Simulation summary

* cubic diamond (C), Be at a substitutional site, net magnetization 1 μB (q = -1), 0 μB (q = -2): HSE06 (remark: such values missed their lab check) Franck–Condon relaxation energy in charge state -1 after a vertical transition from charge state -2 0.32 eV, Huang–Rhys factor on the q = -1 potential energy surface, starting from the q = -2 structure 3.0, ħΩ (charge -1, -1/-2 configuration coordinate) 106 meV, Franck–Condon relaxation energy in charge state -2 after a vertical transition from charge state -1 0.36 eV, Huang–Rhys factor on the q = -2 potential energy surface, starting from the q = -1 structure 2.8, ħΩ (charge -2, -1/-2 configuration coordinate) 129 meV
* solid Ga(Me)3, crystalline molecular solid, C2/c symmetry, primitive-cell Z = 8: PBE0-D4//rev-vdW-DF2 (remark: the same calculation in rev-vdW-DF2 missed its lab check on differences between like compounds; melting and decomposition are ignored; this method overstates metal-organics' vapor pressures, on average over tenfold; a very soft mode may overstate the entropy and pressure) decimal logarithm of the saturated vapour pressure in Pa at -125 °C -4.2, decimal logarithm of the saturated vapour pressure in Pa at -75 °C 0.5, decimal logarithm of the saturated vapour pressure in Pa at -25 °C 3.3, decimal logarithm of the saturated vapour pressure in Pa at 25 °C 5.1, sublimation point at 1 Torr 225 K
* Mo(110), with half a layer of O in threefold hollows (2×1), F atom (bonded to 3 Mo of the surface; one of 2 alike) of reacted XeF2 (split into Xe (with no bond to the surface) and 2 × F (on Mo)), coverage 0.89 per nm²: RPBE ΔSCF on r2SCAN+rVV10 geometries (remark: not checked against measurements; other products may be lower) chemical shift of the fluorine 1s binding energy relative to fluorine bonded to xenon in XeF2 vapour, corrected by adding the work function of the adsorbate-free surface -2.05 eV
* gaseous Ru(EtCp)Me(CO), name: carbonyl(ethylcyclopentadienyl)(methyl)ruthenium: B2GP-PLYP-D3(BJ)//ωB97X-D3(BJ) (remark: not checked against measurements) vertical ionization energy 7.58 eV, AIE 7.14 eV, vertical electron affinity EA_v 0.91 eV, AEA 1.34 eV, vertical photodetachment energy of the anion 1.72 eV